Simulation summary

slab of Si(110) whose top-layer atoms are each capped with one H, etch step (*Si)(*SiH)2SiCl + H2O(g) → (*Si)(*SiH)SiCl(OH) + *SiH2 (H2O breaking the Si-Si chain bond), computational cell spanning 1.25 nm² in the surface plane by r2SCAN+rVV10 -> Δμ_z per cell (TS − initial surface, z pointing out of the surface) 0.07 e Å, charge q on the reacting O at the TS geometry by Hirshfeld partitioning -0.21 e, charge q on the reacting H at the TS geometry by Hirshfeld partitioning 0.01 e, change Δp in the outward component of the cell's electric dipole moment from the starting surface to the final state with products adsorbed 0.12 e Å
bare a-InGaZnO4, surface O atom (bonded to 2 Zn, and to Cl of the adsorbate; 0.9 Å below the adsorbate-free surface's top heavy atom) beside reacted Cl2 (split into Cl (on Zn) and Cl (on O and Zn)), θ = 0.86 nm⁻² by r2SCAN on r2SCAN+rVV10 geometries (remark: one small patch, and a learned potential made the glass; other products may be lower) -> O Bader charge (ground state) -0.84 e
perovskite SrTiO3 with 3 Sr replaced by Y and 3 Ti by Al in a supercell of 8 formula units, one special quasirandom structure, stress-free, space group P1, pseudo-cubic axes ordered a ≤ b ≤ c by PBEsol (remark: not checked against measurements; the cell is polar, so this may be a frozen ferroelectric's response; omits the quantum motion that keeps real SrTiO3 non-polar; includes local shifts around the defects) -> ionic polarization calculated from formal charges 9.5 μC/cm2
monoclinic HfO2 (P21/c), Co on Hf's site, net spin 5 μB at charge 0 and 4 μB at charge -1 by HSE06 (remark: the same atoms are lower as another defect) -> (0/−) charge transition level above the VBM 0.82 eV, (0/−) charge transition level below the CBM 4.90 eV
the gas-phase ion-pair formation e⁻ + AlCl2(dmae) → AlCl2⁻ + dmae⁺ (rearranged) + e⁻, dmae: 2-dimethylaminoethoxo by PBE0-D3(BJ)//ωB97X-D3(BJ) (remark: not checked against measurements) -> E_th (thermochemical, 0 K) 8.62 eV
5-layer stack of WS2 in AbA BaB AcA CaC AcA stacking, site letters run upward through the stack, cations lowercase and anions uppercase by HSE06 on r2SCAN+rVV10 geometries (remark: not checked against measurements) -> theoretical band gap E_g 1.7 eV
interstitial Ge in amorphous Si3N4, mean of per-cell minimum-energy sites by DD-PBE0 on r2SCAN geometries (remark: not checked against measurements; a learned potential made the glass; the guest binds to a flaw of the glass in some cells) -> (2+/0) charge transition level above the VBM 2.15 eV
Ru(CO)2 + Br⁻ channel of DEA to gaseous RuBr(CO)2 by B2GP-PLYP-D3(BJ)//ωB97X-D3(BJ) (remark: not checked against measurements) -> E_th (thermochemical, 0 K) 0.00 eV